formula; space group; case; functional; remark; result; experiment
C40 TaSi2; P6222; (0001) surface, 8.8 Å film; DFT (PBEsol); -; density of states within about 0.2 eV of the Fermi energy 0.770 states/eV per atom; -
(100)-oriented orthorhombic PtPdSi2 surface; Pmn2_1; film thickness 3.6 Å; DFT (PBE); -; WF 4.9 eV; -
(11-20)-oriented rhombohedral In5Sb4Bi surface; R3m; film thickness 7.0 Å; PBE+D3; doubtful: it includes the strain energy of another functional's geometry; surface energy σ 0.5 J/m2; -
tetragonal Au8Pb3Ge; P-4m2; -; DFT (PBEsol); -; ΔEf 0.0 eV atom⁻¹; -
monoclinic ordered GaSe0.5S0.5; C2/m; -; r²SCAN+D3(BJ); -; average spacing between neighboring layers 7.895 Å; -
TaNbWSi6; P2; Ga substituting for Si (next to 1 Nb, 9 Si, 1 Ta and 3 W), 1 in 24; r2SCAN meta-GGA; -; density of states within about 0.4 eV of the Fermi energy 0.286 states/eV per atom; -
hcp Ni; P63/mmc; (10-10) surface, 4.2 Å film; EAM (force field); -; surface energy σ 1.8 J/m2; Ni (fcc, Fm-3m): mean surface energy = 2.27 J/m² (best value, extrapolated to 0 K)
(110)-oriented zinc-blende InP surface; -; film thickness 12.6 Å; DFT (PBEsol); -; calculated direct band gap 0.962 eV; bulk InP (cubic (-43m), F-43m): band gap = 1.35 eV
(100)-oriented tetragonal Sr2TiNbO6 surface; I4/m; film thickness 11.3 Å; DFT (PBE); -; "average nearest-neighbour interatomic distance 2.062 Å; vertical distance between the film's topmost and bottommost nuclei 10.51 Å; shortest interatomic distance d_min 1.789 Å"; -
monoclinic Ti2NbCo4Al5; Pm; -; optB88-vdW; doubtful: it includes the strain energy of another functional's geometry; ΔE_mix vs. Pm Ti3Co4Al5 and Pm Nb3Co4Al5 4.028 meV per atom; -
MnPSe3; C2/m; sheet, 1 layer; DFT-LDA; -; WF 5.1 eV; -
GeBiSbSe4; -; 2D slab; r2SCAN meta-GGA; -; "unit-cell edge length a 4.025 Å; average nearest-neighbour interatomic distance 2.790 Å; thickness d from the bottommost to the topmost atom 10.69 Å; average bond length from Sb to its 6 closest atoms 2.892 Å"; -